Computed values

Formula, System, Functional, Mean length of the Co–Cl bonds [Å], Mean Co–O(hydroxo) distance [Å], Mean Co–O(H2O) bond length [Å], Number of hydrogen bonds donated to outer-sphere water molecules, Number of hydrogen bonds accepted from outer-sphere water molecules
[CoCl(OH)(H₂O)₃]⁰(aq), "trigonal bipyramidal, quartet", B3LYP-D4/C-PCM with 12 explicit outer waters, 2.366, 1.961, 2.159, 7, 6